Relaxed structures from a DFT study of interstitial K in Al7BN8 (Cm)

They can include metastable forms and reference structures, such as a clean host or a free molecule. Learned potentials proposed many of the starting structures, and made any amorphous part.

A periodic cell (Al42B6KN48, charge +1), relaxed in r2SCAN with forces of up to 0.33 eV/Å left:
97
Lattice="9.7657 0 0.0055 4.8829 -9.1373 0.0027 -0.0177 0 -10.5579" pbc="T T T"
Al 9.95 -9.119 -10.525
Al 4.964 -3.047 -10.548
N 8.057 -3.031 -10.501
Al 7.452 -4.7 -9.794
Al 7.457 -1.36 -9.832
N 5.551 -7.634 -9.651
Al 2.573 -4.588 -9.719
N 10.502 -4.588 -9.742
Al 2.597 -1.51 -9.704
N 10.531 -1.499 -9.748
Al 7.44 -7.66 -9.628
N 10.445 -7.588 -9.624
Al 12.341 -7.584 -9.634
N 5.563 -4.538 -9.602
N 5.577 -1.555 -9.586
N 8.295 -0.748 -8.325
N 8.227 -5.198 -8.232
Al 9.949 -4.705 -7.984
Al 9.984 -1.355 -7.998
Al 4.947 -7.645 -7.891
Al 9.853 -7.616 -7.866
N 7.966 -7.929 -7.772
N 12.834 -7.28 -7.766
N 3.009 -4.634 -7.826
Al 4.899 -4.638 -7.845
N 3.047 -1.472 -7.809
Al 4.938 -1.506 -7.816
K 7.645 -2.937 -7.68
Al 12.311 -8.935 -7.061
Al 7.429 -6.281 -7.059
N 10.255 -3.03 -7.097
N 5.803 -9.111 -6.987
N 5.587 -6.114 -7.025
N 10.672 -6.106 -6.993
B 12.257 -6.042 -7.022
Al 2.384 -3.047 -7.034
B 2.5 -0.024 -6.993
N 5.592 -0.014 -6.992
N 5.471 -3.136 -6.7
B 6.406 -3.554 -5.599
N 12.796 -6.03 -5.374
N 3.012 -0.05 -5.379
Al 4.991 -9.115 -5.297
Al 9.787 -9.115 -5.277
N 8.033 -6.152 -5.297
Al 4.913 -6.085 -5.335
Al 9.907 -6.123 -5.299
Al 9.73 -3.043 -5.308
N 8.001 -0.005 -5.309
N 7.751 -3.141 -5.159
N 2.824 -3.033 -5.23
Al 4.566 -2.885 -5.076
N 5.657 -4.439 -4.532
N 5.515 -7.561 -4.389
Al 7.395 -7.634 -4.396
N 10.422 -7.63 -4.375
Al 12.295 -7.616 -4.406
N 10.272 -4.561 -4.36
N 10.278 -1.528 -4.373
Al 12.154 -4.577 -4.345
Al 2.363 -1.499 -4.328
N 5.455 -1.478 -4.322
Al 7.353 -1.435 -4.311
Al 7.624 -4.76 -4.201
N 12.839 -7.722 -2.599
Al 4.979 -7.619 -2.609
Al 9.878 -7.596 -2.598
N 7.96 -7.504 -2.583
Al 5.029 -4.532 -2.59
N 3.111 -4.441 -2.593
Al 9.836 -1.489 -2.571
Al 9.894 -4.582 -2.531
N 3.053 -1.649 -2.54
Al 4.969 -1.494 -2.533
N 7.935 -1.381 -2.526
N 7.986 -4.725 -2.427
B 12.269 -9.067 -1.776
N 5.75 -6.075 -1.796
N 10.644 -3.031 -1.773
N 5.589 -9.116 -1.748
Al 7.425 -9.12 -1.702
N 10.618 -9.113 -1.744
B 7.41 -6.156 -1.74
N 10.5 -6.101 -1.733
Al 12.338 -6.103 -1.723
B 2.518 -3.007 -1.739
N 5.606 -3.029 -1.729
Al 7.445 -3.029 -1.694
N 12.798 -9.037 -0.314
N 7.914 -6.194 -0.263
N 3.101 -3.046 -0.183
Al 4.929 -9.126 -0.01
Al 5.086 -6.095 0.001
Al 9.825 -6.108 -0.005
N 12.994 -6.091 -0.006
Al 9.983 -3.039 0
N 3.228 -0.001 0.001

A periodic cell (Al42B6KN48, charge -1), relaxed in r2SCAN with forces of up to 0.19 eV/Å left:
97
Lattice="9.7657 0 0.0055 4.8829 -9.1373 0.0027 -0.0177 0 -10.5579" pbc="T T T"
Al 4.876 -9.106 -10.548
Al 9.887 -9.088 -10.521
N 12.924 -6.101 -10.531
Al 9.673 -6.034 -10.486
N 3.131 -0.003 -10.512
Al 7.424 -1.535 -9.829
Al 2.576 -4.58 -9.694
N 5.42 -4.561 -9.692
N 10.508 -4.544 -9.695
Al 2.439 -1.492 -9.672
N 5.502 -7.635 -9.622
Al 7.386 -7.608 -9.627
N 10.357 -7.555 -9.605
Al 12.239 -7.542 -9.615
N 5.497 -1.533 -9.616
N 10.336 -1.497 -9.635
Al 7.345 -4.42 -9.547
N 8.339 -5.357 -8.238
B 6.702 -2.608 -8.133
Al 4.955 -7.593 -7.862
Al 9.752 -7.525 -7.855
Al 10.013 -4.712 -7.933
Al 4.898 -4.555 -7.921
Al 9.748 -1.555 -7.86
N 7.801 -1.463 -7.946
Al 4.741 -1.341 -7.885
N 7.855 -7.975 -7.772
N 12.828 -7.449 -7.774
N 3.006 -4.687 -7.793
N 2.893 -1.448 -7.808
N 5.492 -2.879 -7.156
N 10.374 -9.063 -7.002
Al 12.214 -9.061 -6.981
Al 7.423 -6.351 -7.03
B 12.269 -6.125 -6.964
N 5.596 -6.038 -7.026
Al 2.421 -3.077 -6.961
B 2.393 -0.081 -7.03
N 0.753 -0.028 -7.013
N 10.703 -6.135 -6.947
N 10.275 -3.103 -6.914
K 7.721 -3.741 -6.536
N 12.838 -6.1 -5.383
N 3.006 -0.025 -5.397
Al 5.015 -9.135 -5.251
Al 9.781 -9.11 -5.27
Al 4.949 -6.073 -5.292
N 8.039 -6.091 -5.26
N 3.126 -3.046 -5.252
Al 4.997 -2.984 -5.291
N 8.012 -0.018 -5.252
Al 9.948 -6.096 -5.232
Al 9.892 -3.037 -5.016
N 5.532 -7.577 -4.376
Al 7.416 -7.624 -4.357
Al 12.296 -7.63 -4.35
N 5.555 -4.546 -4.399
N 5.525 -1.477 -4.359
N 10.414 -7.64 -4.329
Al 2.58 -4.57 -4.342
N 10.505 -4.619 -4.296
N 8.181 -3.047 -4.343
Al 2.559 -1.529 -4.334
N 10.488 -1.458 -4.304
Al 7.412 -1.422 -4.183
Al 7.425 -4.701 -4.118
Al 4.979 -7.616 -2.588
Al 4.992 -4.545 -2.583
Al 4.999 -1.508 -2.562
Al 9.836 -1.482 -2.564
N 12.83 -7.687 -2.524
N 7.957 -7.561 -2.546
Al 9.857 -7.586 -2.546
Al 9.858 -4.6 -2.548
N 3.094 -4.431 -2.507
N 3.094 -1.653 -2.506
N 7.951 -4.858 -2.388
N 7.931 -1.222 -2.391
N 5.708 -6.097 -1.772
Al 7.478 -3.057 -1.83
N 10.632 -3.026 -1.766
N 5.573 -9.117 -1.696
N 10.603 -9.108 -1.704
B 12.261 -9.075 -1.673
B 7.369 -6.116 -1.656
N 10.444 -6.091 -1.654
Al 12.281 -6.074 -1.679
B 2.5 -3.025 -1.741
N 5.617 -3.031 -1.747
Al 2.532 -0.008 -1.695
N 7.816 -6.136 -0.18
N 12.762 -9.054 -0.112
N 8.102 -3.05 -0.1
N 3.025 -3.007 -0.15
Al 5.052 -6.113 -0.013
Al 4.915 -3.035 -0.035
Al 9.945 -3.048 -0.016

A periodic cell (Al42B6KN48, atomic moments summing to 0.5 μB), relaxed in r2SCAN with forces of up to 0.21 eV/Å left:
97
Lattice="9.7657 0 0.0055 4.8829 -9.1373 0.0027 -0.0177 0 -10.5579" pbc="T T T"
Al 9.934 -9.126 -10.477
Al 9.737 -6.082 -10.513
N 12.942 -6.093 -10.523
N 3.173 -0.047 -10.495
Al 7.558 -1.505 -9.871
Al 2.563 -4.586 -9.684
N 5.511 -4.573 -9.656
Al 7.414 -4.64 -9.727
N 10.499 -4.572 -9.696
Al 2.412 -1.514 -9.674
Al 7.407 -7.651 -9.62
N 5.524 -7.636 -9.616
N 10.378 -7.578 -9.585
Al 12.26 -7.539 -9.605
N 10.301 -1.505 -9.648
N 5.594 -1.599 -9.47
N 8.283 -5.289 -8.241
B 6.451 -2.274 -8.231
N 7.785 -1.421 -8.005
Al 4.951 -7.579 -7.854
Al 9.978 -4.705 -7.932
Al 4.886 -4.555 -7.908
Al 9.749 -1.542 -7.854
N 7.862 -7.955 -7.764
Al 9.766 -7.526 -7.834
N 12.824 -7.436 -7.771
N 2.998 -4.684 -7.797
N 2.807 -1.437 -7.806
Al 4.607 -1.278 -7.799
N 5.413 -2.837 -7.188
N 10.365 -9.054 -6.974
Al 12.21 -9.043 -6.98
Al 7.412 -6.313 -7.03
B 12.26 -6.116 -6.961
N 5.583 -6.029 -7.018
Al 2.396 -3.084 -6.954
B 2.357 -0.054 -7.013
N 0.735 -0.006 -7.005
N 10.686 -6.122 -6.949
N 10.255 -3.1 -6.923
K 7.65 -3.594 -6.648
N 12.828 -6.098 -5.384
N 2.999 -0.023 -5.399
Al 4.94 -6.07 -5.286
N 8.038 -6.081 -5.273
N 3.118 -3.043 -5.255
Al 4.986 -2.982 -5.286
N 8.005 -0.022 -5.253
Al 5.007 -9.133 -5.24
Al 9.778 -9.102 -5.239
Al 9.941 -6.088 -5.228
Al 9.869 -3.044 -5.026
N 5.531 -7.574 -4.373
Al 7.413 -7.614 -4.366
Al 12.295 -7.629 -4.353
N 5.545 -4.542 -4.395
N 8.155 -3.047 -4.392
N 10.414 -7.633 -4.317
Al 2.578 -4.565 -4.34
N 10.505 -4.613 -4.296
Al 2.55 -1.532 -4.333
N 5.521 -1.477 -4.347
N 10.48 -1.466 -4.306
Al 7.424 -4.689 -4.153
Al 7.411 -1.426 -4.18
Al 4.992 -7.623 -2.588
Al 9.871 -4.614 -2.554
Al 5.003 -4.55 -2.578
Al 5 -1.526 -2.552
Al 9.858 -1.488 -2.56
N 12.84 -7.704 -2.527
N 7.966 -7.563 -2.548
Al 9.872 -7.606 -2.537
N 3.103 -4.432 -2.501
N 3.096 -1.668 -2.5
N 7.958 -4.867 -2.405
N 7.949 -1.244 -2.38
N 5.724 -6.105 -1.761
Al 7.481 -3.073 -1.83
N 10.636 -3.04 -1.754
N 5.601 -9.121 -1.696
N 10.613 -9.135 -1.674
B 12.281 -9.076 -1.682
B 7.395 -6.16 -1.7
N 10.471 -6.106 -1.666
Al 12.307 -6.081 -1.683
B 2.514 -3.039 -1.741
N 5.624 -3.037 -1.717
Al 2.559 -0.021 -1.691
N 7.867 -6.198 -0.211
N 12.789 -9.031 -0.135
N 8.08 -3.101 -0.06
N 3.052 -3.019 -0.122
Al 4.92 -9.09 -0.003
Al 5.06 -6.117 -0.004
Al 4.947 -3.07 -0.002
Al 9.943 -3.077 -0.015

A periodic cell (Al42B6KN48, charge -3), relaxed in r2SCAN with forces of up to 0.12 eV/Å left:
97
Lattice="9.7657 0 0.0055 4.8829 -9.1373 0.0027 -0.0177 0 -10.5579" pbc="T T T"
Al 9.873 -9.09 -10.548
N 12.898 -6.112 -10.521
Al 9.683 -6.047 -10.505
Al 7.402 -1.528 -9.813
Al 7.37 -7.625 -9.701
Al 2.562 -4.595 -9.67
N 5.411 -4.555 -9.686
N 10.493 -4.56 -9.686
Al 2.447 -1.498 -9.736
N 10.337 -1.502 -9.651
N 5.486 -7.632 -9.648
N 10.356 -7.565 -9.608
Al 12.236 -7.558 -9.609
N 5.482 -1.515 -9.621
Al 7.348 -4.429 -9.516
N 8.334 -5.325 -8.173
B 6.693 -2.618 -8.109
N 7.847 -7.96 -7.871
Al 4.955 -7.595 -7.877
Al 9.752 -7.539 -7.855
Al 10.007 -4.709 -7.917
Al 4.897 -4.554 -7.917
Al 9.744 -1.558 -7.875
N 2.889 -1.464 -7.886
N 7.782 -1.462 -7.933
Al 4.73 -1.325 -7.882
N 12.827 -7.452 -7.771
N 3.007 -4.688 -7.776
N 5.472 -2.876 -7.16
B 2.404 -0.071 -7.106
N 0.724 -0.028 -7.062
N 10.36 -9.061 -6.967
Al 7.43 -6.38 -7.009
B 12.274 -6.121 -6.952
N 5.597 -6.045 -7.029
Al 2.427 -3.045 -6.953
Al 12.2 -9.06 -6.948
N 10.71 -6.135 -6.947
N 10.28 -3.094 -6.917
K 7.685 -3.741 -6.517
N 2.937 -0.035 -5.639
N 12.86 -6.094 -5.381
Al 5.06 -9.135 -5.263
Al 4.981 -6.085 -5.279
Al 4.993 -2.981 -5.285
Al 9.692 -9.112 -5.194
N 8.05 -6.127 -5.234
Al 9.951 -6.098 -5.23
N 3.129 -3.008 -5.237
N 8.043 -0.019 -5.242
Al 9.927 -3.024 -5.01
N 5.562 -7.586 -4.371
N 5.569 -4.545 -4.397
N 8.215 -3.053 -4.359
N 5.572 -1.5 -4.387
Al 7.49 -7.753 -4.272
N 10.454 -7.618 -4.342
Al 12.318 -7.635 -4.341
N 10.515 -4.619 -4.295
Al 2.59 -4.548 -4.336
N 10.518 -1.451 -4.3
Al 2.629 -1.381 -4.268
Al 7.436 -1.436 -4.179
Al 7.445 -4.716 -4.094
Al 5.02 -7.606 -2.585
Al 9.779 -7.643 -2.585
Al 4.985 -4.522 -2.578
Al 9.876 -1.495 -2.56
Al 4.907 -1.446 -2.615
N 12.86 -7.71 -2.513
Al 9.853 -4.614 -2.541
N 3.09 -4.496 -2.5
N 7.891 -7.324 -2.409
N 3.039 -1.843 -2.42
N 7.96 -1.234 -2.385
N 7.947 -4.775 -2.347
Al 2.605 -0.002 -1.879
N 5.593 -2.987 -1.757
Al 7.453 -3.016 -1.787
N 5.608 -9.119 -1.716
N 10.636 -9.107 -1.699
B 12.275 -9.086 -1.681
N 5.679 -6.055 -1.75
N 10.43 -6.128 -1.672
Al 12.268 -6.116 -1.686
B 2.494 -3.094 -1.716
N 10.606 -3.071 -1.742
B 7.393 -6.064 -1.627
N 12.778 -9.06 -0.103
N 7.811 -6.063 -0.119
N 3.019 -3.06 -0.115
N 8.085 -3.04 -0.061
Al 4.914 -9.117 -0.021
Al 5.025 -6.098 -0.014
Al 9.925 -3.059 -0.008
Al 4.906 -3.026 -0.042
N 3.144 -0.006 -0.042

A periodic cell (Al42B6KN48, charge -2, atomic moments summing to 0.4 μB), relaxed in r2SCAN with forces of up to 0.22 eV/Å left:
97
Lattice="9.7657 0 0.0055 4.8829 -9.1373 0.0027 -0.0177 0 -10.5579" pbc="T T T"
N 3.128 -0.004 -10.554
Al 9.881 -9.09 -10.529
N 12.91 -6.108 -10.524
Al 9.676 -6.04 -10.492
Al 7.416 -1.531 -9.821
Al 7.379 -7.614 -9.66
Al 2.57 -4.588 -9.682
N 5.412 -4.558 -9.69
N 10.501 -4.551 -9.689
Al 2.441 -1.495 -9.702
N 5.495 -7.632 -9.636
N 10.357 -7.561 -9.603
Al 12.238 -7.552 -9.612
N 5.491 -1.528 -9.614
N 10.335 -1.5 -9.645
Al 7.345 -4.431 -9.541
N 8.34 -5.335 -8.204
B 6.695 -2.615 -8.123
Al 4.952 -7.596 -7.872
Al 9.749 -7.527 -7.853
Al 10.014 -4.709 -7.924
Al 4.899 -4.556 -7.919
Al 9.746 -1.551 -7.87
N 7.791 -1.463 -7.939
Al 4.736 -1.332 -7.88
N 7.85 -7.966 -7.822
N 12.825 -7.451 -7.772
N 3.006 -4.689 -7.782
N 2.892 -1.459 -7.849
N 5.484 -2.88 -7.16
B 2.399 -0.076 -7.064
N 10.363 -9.059 -6.978
Al 12.205 -9.06 -6.964
Al 7.427 -6.361 -7.021
B 12.274 -6.121 -6.956
N 5.597 -6.044 -7.029
Al 2.43 -3.061 -6.956
N 0.736 -0.025 -7.037
N 10.708 -6.134 -6.946
N 10.282 -3.094 -6.918
K 7.714 -3.733 -6.521
N 2.967 -0.028 -5.542
N 12.852 -6.096 -5.38
Al 5.036 -9.135 -5.257
Al 4.967 -6.082 -5.287
Al 4.999 -2.989 -5.293
Al 9.736 -9.113 -5.223
N 8.043 -6.11 -5.246
Al 9.95 -6.092 -5.232
N 3.129 -3.025 -5.242
N 8.027 -0.018 -5.247
Al 9.917 -3.029 -5.013
N 5.553 -7.583 -4.373
N 5.561 -4.549 -4.397
N 8.204 -3.049 -4.352
N 5.554 -1.498 -4.38
Al 7.457 -7.687 -4.319
N 10.432 -7.622 -4.337
Al 12.305 -7.631 -4.346
Al 2.587 -4.559 -4.336
N 10.513 -4.618 -4.295
Al 2.605 -1.455 -4.302
N 10.512 -1.452 -4.303
Al 7.426 -1.43 -4.182
Al 7.434 -4.705 -4.109
Al 4.994 -7.612 -2.587
Al 9.818 -7.62 -2.564
Al 4.987 -4.533 -2.577
Al 4.95 -1.47 -2.596
Al 9.853 -1.49 -2.567
N 12.841 -7.7 -2.519
N 7.915 -7.422 -2.464
Al 9.852 -4.608 -2.546
N 3.09 -4.465 -2.501
N 3.061 -1.76 -2.451
N 7.947 -4.819 -2.371
N 7.946 -1.227 -2.389
N 5.689 -6.078 -1.764
N 5.602 -3.002 -1.756
Al 7.465 -3.04 -1.818
N 10.614 -3.05 -1.754
Al 2.568 -0.007 -1.779
N 5.592 -9.119 -1.709
N 10.619 -9.109 -1.695
B 12.268 -9.078 -1.676
N 10.434 -6.113 -1.664
Al 12.273 -6.096 -1.679
B 2.492 -3.062 -1.724
B 7.382 -6.104 -1.649
N 12.772 -9.058 -0.108
N 7.811 -6.099 -0.149
N 3.02 -3.034 -0.129
N 8.089 -3.045 -0.085
Al 4.905 -9.109 -0.007
Al 5.038 -6.106 -0.017
Al 9.931 -3.054 -0.012
Al 4.909 -3.031 -0.041

A periodic cell (Al42B6KN48, charge +1), relaxed in r2SCAN with forces of up to 0.10 eV/Å left:
97
Lattice="9.7657 0 0.0055 4.8829 -9.1373 0.0027 -0.0177 0 -10.5579" pbc="T T T"
Al 9.803 -9.111 -10.494
Al 4.921 -6.152 -10.498
N 12.815 -6.056 -10.524
N 3.047 -0.07 -10.529
N 7.649 -3.062 -10.407
Al 9.489 -3.062 -10.405
Al 4.904 -3.062 -10.331
N 3.189 -3.063 -9.79
N 5.452 -7.698 -9.634
Al 7.332 -7.676 -9.643
N 10.334 -7.563 -9.631
Al 12.215 -7.586 -9.641
N 5.462 -4.671 -9.595
Al 7.279 -4.639 -9.584
N 10.301 -4.557 -9.636
N 10.3 -1.567 -9.636
N 5.463 -1.454 -9.595
Al 7.28 -1.485 -9.584
Al 12.218 -4.658 -9.425
Al 2.453 -1.467 -9.429
Al 4.918 -7.639 -7.854
Al 9.8 -7.623 -7.851
N 7.887 -7.742 -7.807
N 12.773 -7.523 -7.806
Al 4.885 -4.629 -7.837
Al 9.791 -4.578 -7.829
N 7.885 -4.469 -7.776
N 7.884 -1.657 -7.776
Al 4.887 -1.495 -7.838
Al 9.791 -1.547 -7.828
N 2.981 -4.828 -7.649
N 2.983 -1.298 -7.647
N 5.66 -3.062 -7.056
N 10.394 -9.123 -6.984
Al 12.231 -9.133 -6.979
N 5.512 -6.138 -6.987
Al 7.349 -6.13 -6.981
N 10.551 -6.11 -6.993
Al 2.483 -3.063 -7.018
B 7.301 -3.063 -7.037
N 10.405 -3.062 -6.991
N 0.784 -0.013 -6.998
B 2.423 -0.004 -6.951
B 12.188 -6.122 -6.944
N 7.822 -9.114 -5.355
N 12.705 -6.149 -5.353
N 7.869 -3.063 -5.423
Al 9.718 -9.128 -5.287
N 12.905 -9.13 -5.262
Al 4.835 -6.133 -5.29
N 8.022 -6.133 -5.264
N 3.097 -3.062 -5.278
Al 4.973 -3.062 -5.309
Al 9.765 -3.063 -5.272
Al 0.125 -0.005 -5.253
Al 9.891 -6.119 -5.248
N 5.508 -4.616 -4.469
Al 7.343 -4.625 -4.499
N 5.509 -1.507 -4.469
Al 7.343 -1.5 -4.499
Al 2.49 -4.568 -4.413
Al 2.489 -1.556 -4.415
N 10.358 -7.663 -4.324
Al 12.237 -7.679 -4.338
N 5.476 -7.598 -4.327
Al 7.354 -7.584 -4.34
N 10.35 -4.558 -4.313
N 10.35 -1.566 -4.313
N 3.356 -4.457 -2.679
N 3.355 -1.67 -2.683
Al 4.939 -7.721 -2.564
Al 9.824 -7.54 -2.56
Al 5.379 -4.762 -2.645
N 7.59 -4.808 -2.579
Al 9.536 -4.639 -2.636
Al 9.536 -1.482 -2.636
Al 5.375 -1.362 -2.645
N 7.592 -1.313 -2.578
N 12.794 -7.725 -2.49
N 7.913 -7.534 -2.491
B 3.882 -3.063 -2.403
N 0.668 -0.145 -1.752
N 10.564 -8.991 -1.651
B 12.154 -9.023 -1.668
N 5.683 -6.272 -1.654
B 7.271 -6.241 -1.671
N 10.432 -5.978 -1.747
Al 12.313 -6.038 -1.728
N 5.248 -3.062 -1.749
Al 7.553 -3.062 -1.686
N 9.449 -3.06 -1.743
Al 2.548 -0.084 -1.734
K 1.908 -3.056 -1.207
N 12.747 -9.129 -0.132
N 7.865 -6.132 -0.135
Al 9.765 -6.072 -0.002
Al 9.765 -0.052 -0.002

A periodic cell (Al42B6KN48, charge -2, atomic moments summing to 0.5 μB), relaxed in r2SCAN with forces of up to 0.24 eV/Å left:
97
Lattice="9.7657 0 0.0055 4.8829 -9.1373 0.0027 -0.0177 0 -10.5579" pbc="T T T"
Al 4.92 -9.106 -10.547
N 8.012 -9.118 -10.533
Al 9.897 -9.128 -10.52
Al 9.829 -6.086 -10.452
N 12.843 -6.086 -10.481
Al 4.92 -3.063 -10.547
N 8.012 -3.054 -10.533
Al 9.897 -3.043 -10.52
Al 4.96 -6.085 -10.265
N 8.051 -6.086 -10.064
Al 2.524 -1.507 -9.663
Al 7.407 -1.528 -9.66
N 10.444 -7.63 -9.598
Al 12.291 -7.609 -9.609
Al 2.525 -4.563 -9.615
N 10.444 -4.542 -9.599
N 5.53 -1.54 -9.648
N 10.412 -1.493 -9.646
N 5.526 -7.664 -9.521
Al 7.416 -7.666 -9.507
N 5.526 -4.507 -9.522
Al 7.416 -4.506 -9.507
Al 4.991 -1.499 -7.884
Al 9.873 -1.534 -7.881
Al 4.996 -7.609 -7.753
Al 9.867 -7.629 -7.842
N 12.849 -7.475 -7.76
N 3.082 -4.698 -7.766
Al 4.995 -4.562 -7.754
Al 9.869 -4.542 -7.842
N 7.965 -1.612 -7.84
N 3.084 -1.423 -7.843
N 7.956 -7.81 -7.699
N 7.958 -4.363 -7.699
Al 7.425 -6.086 -6.957
N 10.62 -6.085 -7.021
B 12.284 -6.086 -6.974
Al 2.543 -3.034 -6.987
N 5.747 -2.987 -7.026
B 7.408 -2.988 -6.996
N 10.474 -3.026 -6.995
N 0.864 -0.046 -7.028
B 2.525 -0.048 -6.999
N 5.592 -0.006 -6.998
Al 7.426 -0.001 -6.985
N 5.585 -6.085 -6.901
N 7.922 -2.932 -5.502
N 3.04 -0.102 -5.504
N 12.829 -6.086 -5.392
Al 9.798 -9.126 -5.277
Al 9.93 -6.086 -5.267
N 3.197 -3.027 -5.267
Al 5.068 -2.954 -5.301
Al 9.798 -3.045 -5.277
Al 0.186 -0.079 -5.304
N 8.08 -0.006 -5.264
N 8.048 -6.085 -5.204
Al 4.966 -6.086 -5.089
Al 7.471 -7.731 -4.468
Al 7.47 -4.44 -4.468
N 5.616 -7.732 -4.421
N 10.472 -7.62 -4.44
Al 12.298 -7.642 -4.412
N 10.472 -4.551 -4.44
Al 2.533 -4.529 -4.418
N 5.615 -4.438 -4.421
Al 2.544 -1.555 -4.34
N 10.421 -1.58 -4.327
N 5.538 -1.453 -4.33
Al 7.428 -1.479 -4.337
N 8.238 -8.144 -2.885
N 4.589 -6.085 -2.873
N 8.237 -4.028 -2.886
Al 4.784 -7.895 -2.735
Al 4.785 -4.276 -2.735
Al 9.983 -7.695 -2.639
Al 9.983 -4.475 -2.639
Al 9.831 -1.579 -2.558
Al 4.946 -1.455 -2.56
N 12.653 -7.86 -2.531
N 2.89 -4.311 -2.535
N 3.057 -1.756 -2.491
N 7.942 -1.278 -2.486
K 7.474 -6.084 -1.869
N 10.382 -6.085 -1.722
Al 12.347 -6.086 -1.74
B 2.445 -3.027 -1.739
N 5.581 -2.988 -1.721
N 10.633 -3.006 -1.67
Al 7.431 -2.916 -1.738
Al 2.548 -0.118 -1.741
N 0.698 -0.044 -1.724
N 5.75 -0.029 -1.673
B 7.327 -0.01 -1.734
B 5.083 -6.085 -1.634
N 12.819 -9.123 -0.084
N 3.053 -3.049 -0.089

A periodic cell (Al42B6KN48, charge -3), relaxed in r2SCAN with forces of up to 0.26 eV/Å left:
97
Lattice="9.7657 0 0.0055 4.8829 -9.1373 0.0027 -0.0177 0 -10.5579" pbc="T T T"
Al 9.726 -6.084 -10.494
N 12.853 -6.081 -10.489
Al 4.96 -6.05 -10.496
Al 4.869 -3.018 -10.494
Al 9.842 -3.038 -10.474
N 7.949 -2.995 -10.396
Al 2.478 -1.455 -9.777
N 10.42 -1.465 -9.757
Al 7.388 -1.335 -9.759
Al 7.34 -7.647 -9.697
N 5.454 -7.614 -9.639
N 10.378 -7.593 -9.611
Al 12.265 -7.6 -9.604
N 10.302 -4.58 -9.567
Al 12.166 -4.6 -9.601
N 5.472 -4.52 -9.552
N 5.495 -1.485 -9.603
Al 7.367 -4.559 -9.518
N 8.253 -0.739 -8.277
Al 9.984 -1.329 -7.96
N 7.906 -7.753 -7.876
Al 4.848 -7.61 -7.873
Al 4.719 -1.389 -7.888
N 2.88 -1.259 -7.937
Al 9.814 -7.604 -7.842
N 12.761 -7.283 -7.757
N 2.861 -4.699 -7.787
Al 4.736 -4.59 -7.83
N 7.993 -4.75 -7.704
Al 9.894 -4.538 -7.676
K 7.155 -2.543 -7.215
B 7.311 -9.075 -7.085
N 5.721 -9.004 -6.999
Al 12.264 -8.899 -7.017
Al 7.254 -6.28 -6.998
N 5.453 -6.072 -6.991
N 10.61 -6.144 -6.996
B 12.171 -6.037 -7.022
N 4.821 -2.985 -7.008
Al 2.644 -2.938 -6.96
N 10.455 -2.864 -7.042
N 5.54 0 -6.987
B 8.387 -4.52 -6.087
N 7.852 -9.098 -5.611
Al 5.011 -9.132 -5.259
N 12.744 -6.054 -5.338
N 7.93 -5.972 -5.269
Al 9.881 -5.944 -5.284
Al 9.883 -3.136 -5.26
N 7.982 -0.027 -5.278
Al 9.711 -9.122 -5.228
Al 4.851 -6.085 -5.245
Al 4.793 -3.023 -5.188
N 7.968 -3.261 -5.072
N 2.947 -2.971 -5.097
N 5.513 -7.574 -4.351
N 10.334 -7.564 -4.387
Al 12.214 -7.62 -4.375
N 5.51 -1.527 -4.366
N 5.4 -4.567 -4.287
Al 2.491 -4.526 -4.254
Al 7.404 -1.56 -4.319
N 10.344 -1.524 -4.335
Al 7.428 -7.762 -4.248
N 10.443 -4.575 -4.189
Al 2.487 -1.371 -4.231
Al 7.247 -4.654 -4.101
N 12.796 -7.711 -2.565
Al 4.967 -7.586 -2.577
Al 9.728 -7.612 -2.607
Al 4.846 -1.463 -2.593
Al 9.859 -1.51 -2.554
Al 9.812 -4.59 -2.49
Al 4.883 -4.508 -2.487
N 7.926 -1.386 -2.492
N 7.848 -7.225 -2.415
N 7.884 -4.635 -2.356
N 3.015 -4.492 -2.418
N 2.966 -1.845 -2.371
Al 7.44 -9.108 -1.913
N 10.592 -9.105 -1.756
B 12.224 -9.075 -1.77
N 5.558 -9.099 -1.739
N 10.388 -6.128 -1.657
Al 12.228 -6.131 -1.664
N 5.653 -6.024 -1.678
N 10.535 -3.072 -1.66
N 5.516 -2.979 -1.671
B 7.326 -5.997 -1.619
B 2.442 -3.107 -1.645
Al 7.356 -2.979 -1.614
N 12.74 -9.034 -0.289
N 8.031 -9.091 -0.089
Al 4.868 -9.106 -0.031
Al 9.891 -9.095 -0.013
N 7.842 -6.045 -0.034
N 2.995 -3.088 -0.041
